r2SCAN run on CoNiSi2 (010) in #31, 5.2 Å film finished: work function = 5.03 eV
PET-OMat-S (machine-learned potential) run on V3S4 (0001) in #176, 4.8 Å film finished: surface energy = 0.84 J/m2
LDA run on MoSiC2 in #186 finished: formation energy = 0.29 eV/atom
SevenNet-l3i5 (machine-learned potential) run on CdAu3P6 in #5 finished: volume = 20.2 Å³/atom